Calculated properties

Within DD-r²SCAN, interstitial Pt in beta-Si3N4 (P63/m) (net spin 1 μB at charge +1 and 0 μB at charge 0) (remark: such values missed their lab check) is found to have a lattice relaxation energy in charge state +1, starting from the relaxed structure of charge state 0 of 1.13 eV and a lattice relaxation energy in charge state 0, starting from the relaxed structure of charge state +1 of 1.43 eV. The As_Ga defect in wurtzite gallium nitride (No. 186) (net spin 0 μB at charge +2 and 1 μB at charge +1) was studied in HISS (remark: one charge is never the lowest (negative U); from an extrapolated curve; such values missed their lab check), where its lattice relaxation energy in charge state +1, starting from the relaxed structure of charge state +2 equals 1.34 eV and its electron–phonon coupling strength (Huang–Rhys factor) in charge state +1, from the geometry of charge state +2 equals 31.